DFT results

| crystal | case | method | remark | result |
|---|---|---|---|---|
| Si(111), with one H on each top Si atom | etch step (*Si)3Si• + C2F6(g) → (*Si)3SiF + CF3(CF2)(g) (the dangling bond taking F from C2F6), 1.15 nm² cell | r2SCAN+rVV10 | - | Si-F distance at the transition state (a bond that the reaction forms) 2.08 Å; fluorine–carbon separation in the transition state for the bond that breaks 1.68 Å; TS imag. freq. (lower limit) 680 1/cm |
| a-SiO2 (1.4 free OH nm⁻²) | etch step (*O)SiF3 + HF(g) → *OH + SiF4(g) (HF breaking the last Si-O back bond; once the site has reacted with 2 HF), reacting Si initially has nearest neighbors F at 1.56, 1.57 and 1.58 Å and O at 1.59 Å and loses its bond to the one at 1.59 Å, 1.45 nm² cell | r2SCAN+rVV10 | one patch of a glass that a learned potential made; one site of one small amorphous model; the surface is metastable, as it has a lower form | Si-F distance at the transition state (a bond that the reaction forms) 1.87 Å; O-H distance at the transition state (a bond that the reaction forms) 1.18 Å; fluorine–hydrogen separation in the transition state for the bond that breaks 1.19 Å; silicon–oxygen separation in the transition state for the bond that breaks 1.73 Å; TS imag. freq. (lower limit) 744 1/cm |